Formula, Space group, Case, Theory, Remark, Result, experimental value
TaB4, "P6_3/mmc, hexagonal", -, HSE06, -, lowest ω_opt(Γ) (< 0 if imaginary) 102.9 cm-1, -
Mg4ScAg, "P4/mmm, tetragonal", -, AM05, -, average volume per atom 21.0 Å³/atom, -
PdCd, "Pnma, orthorhombic", -, LDA, -, computed band-gap energy 0.00 eV, -
Rb2Zn2AsSb, "P-6m2, hexagonal", -, PBE0, -, average volume per atom 31.5 Å³/atom, -
LiBa2AgAs2, "P-6m2, hexagonal", -, PBEsol, -, hole eff. mass (directional harmonic avg.) 0.096 m₀; G_Hill 31.43 GPa; Hill-averaged Young's modulus 76.87 GPa; elastic constant C11 101.1 GPa; elastic constant C12 27.31 GPa, -
B20 CoSi, -, -, GFN1-xTB (tight binding), -, average volume per atom 11.5 Å³/atom, -
C, R-3m, "+3.6% uniaxial strain along [0001], other dimensions held", GFN1-xTB (tight binding), "doubtful: the k-mesh, or the interpolation on it, may be too coarse; without LO-TO splitting", highest optical phonon frequency at Γ 1512 cm-1, "unstrained C (diamond, Fd-3m): highest zone-centre phonon 1331 cm⁻¹ (Raman)"
Ti3Ni2PdGe3, "Amm2, orthorhombic", -, LDA, -, average volume per atom 13.8 Å³/atom, -
Nb3MoS8, "R3m, rhombohedral", -, GFN1-xTB (tight binding), doubtful: it relaxed to a cell whose proportions differ from the given one's by over 8%, computed band-gap energy 0.00 eV, -
YHBr2, "P6_3/mmc, hexagonal", -, r²SCAN+D3(BJ), -, lowest ω_opt(Γ) (< 0 if imaginary) 18.58 cm-1, -
CsMgAuSe2, "P2/c, monoclinic", -, r²SCAN+D3(BJ)+SOC, -, average volume per atom 29.1 Å³/atom, -
Ni6Ge2Si, "P-62m, hexagonal", -, LDA, doubtful: it includes the strain energy of another functional's geometry, enthalpy of formation -0.47 eV per atom, -